Relaxed structures from a DFT study of the aqueous cleavage of the Sc-N bond of Sc(OH)F(H2O)-NHSc(OH)2(H2O) (a cluster model of ScN) by water; 3 further explicit waters, hydrolysis

They can include metastable forms and fragments. Learned potentials proposed many of the starting structures.

The reactants' complex (1 F, 16 H, 1 N, 9 O and 2 Sc atoms, singlet), relaxed in B3LYP-D4 in a continuum of water:
29
pbc="F F F"
O -2.258 1.514 2.525
Sc -1.382 0.769 0.929
O -2.42 1.694 -0.535
O -0.183 -0.465 2.347
N 0.467 1.686 0.258
Sc 1.155 0.863 -1.672
O 0.043 -0.723 -2.251
O -0.599 2.125 -2.338
F 2.264 1.822 -2.943
O -0.442 -3.356 0.811
O 1.78 -1.799 1.154
O -1.528 -1.082 -0.181
O 2.584 -0.275 -0.795
H -2.954 2.184 2.47
H -2.978 2.464 -0.356
H 0.105 -0.044 3.171
H 0.608 -0.954 1.978
H 1.205 1.589 0.96
H 0.502 -1.564 -2.39
H -0.93 1.964 -3.234
H -1.389 2.005 -1.71
H 0.45 -2.939 0.888
H -0.355 -4.028 0.118
H 2.549 -2.088 1.666
H -1.22 -1.936 0.224
H -0.982 -0.995 -1.034
H 0.316 2.694 0.146
H 3.457 0.094 -0.601
H 2.135 -1.219 0.396

The products' complex (1 F, 16 H, 1 N, 9 O and 2 Sc atoms, singlet), relaxed in B3LYP-D4 in a continuum of water:
29
pbc="F F F"
O -1.217 3.422 0.855
Sc -0.725 1.644 0.177
O -2.053 0.15 -0.038
O -0.184 1.04 2.215
N -1.251 2.345 -1.961
Sc 0.408 -2.56 0.998
O 1.768 -3.989 1.032
O 1.992 -1.115 0.377
F -1.133 -3.705 1.339
O 0.824 -0.399 -2.641
O 0.249 -1.447 2.676
O 1.142 1.194 -0.485
O -0.562 -1.834 -0.786
H -1.705 4.106 0.376
H -2.899 0.25 -0.497
H 1.027 0.267 -1.93
H -0.016 0.048 2.426
H -1.082 1.605 -2.647
H 2.709 -3.793 0.924
H 2.728 -0.997 0.996
H -0.691 3.149 -2.258
H 1.681 -0.775 -2.89
H 1.71 -0.189 0.083
H -0.35 -1.757 3.37
H 1.836 1.866 -0.537
H -1.231 -1.106 -0.538
H -2.231 2.622 -2.064
H -0.015 -1.427 -1.507
H -0.729 1.387 2.937

The products' complex (1 F, 16 H, 1 N, 9 O and 2 Sc atoms, singlet), relaxed in B3LYP-D4 in a continuum of water:
29
pbc="F F F"
O -1.033 3.97 0.652
Sc -0.461 2.206 -0.028
O -1.727 0.875 -0.854
O -0.743 1.311 1.938
N -0.192 3.128 -2.137
Sc 0.408 -2.408 0.887
O 2.085 -3.316 1.479
O 1.512 -0.958 -0.378
F -0.804 -3.765 1.613
O 0.538 -3.587 -1.093
O 0.238 -0.977 2.331
O 1.452 1.603 -0.033
O -1.394 -1.582 -0.155
H -1.365 4.704 0.116
H -2.083 0.954 -1.75
H 0.942 -4.469 -1.046
H -0.349 0.365 2.124
H 0.157 2.448 -2.818
H 2.957 -2.947 1.286
H 1.515 0.05 -0.234
H 0.476 3.903 -2.134
H -0.291 -3.705 -1.583
H 1.588 -1.109 -1.331
H 0.9 -0.95 3.035
H 2.142 1.924 0.563
H -1.531 -0.613 -0.445
H -1.065 3.5 -2.521
H -2.254 -1.899 0.158
H -1.617 1.345 2.356

The reactants' complex (1 F, 16 H, 1 N, 9 O and 2 Sc atoms, singlet), relaxed in B3LYP-D4 in a continuum of water:
29
pbc="F F F"
O -0.468 3.329 1.037
Sc -1.143 1.597 0.315
O 0.309 1.677 -1.411
O -1.953 -0.116 -0.886
N 0.282 0.214 1.278
Sc 1.425 -1.325 0.195
O 0.427 -2.926 1.523
O 2.277 0.06 -1.03
F 2.893 -1.529 1.5
O -2.404 2.779 -1.219
O 2.503 -3.119 -0.792
O -2.686 1.362 1.563
O -0.075 -1.813 -1.123
H 0.247 3.837 0.631
H 1.146 1.103 -1.302
H -1.244 -0.857 -1.011
H -2.729 -0.544 -0.496
H 0.978 0.808 1.742
H 0.641 -2.937 2.469
H 3.088 0.505 -0.748
H 0.597 2.547 -1.724
H -3.038 2.256 -1.736
H -2.917 3.518 -0.854
H 2.367 -3.251 -1.743
H -0.538 -3.013 1.472
H -2.869 1.992 2.274
H -0.217 -0.243 2.047
H -0.36 -2.714 -1.319
H 3.46 -3.194 -0.652
